At the rev-vdW-DF2//r²SCAN+rVV10 level, (dimethylamino)dimethyl(octyl)silane adsorbed on methylated amorphous SiO2 (a model of SiOCH), with 2.8 Si-CH3 and 1.4 OH per nm² (2.90 nm² cell) (remark: not checked against measurements; one patch of a glass that a learned potential made; the slab may have a lower form) shows an adsorption energy for molecular (undissociated) adsorption, negative if favourable of -1.01 eV.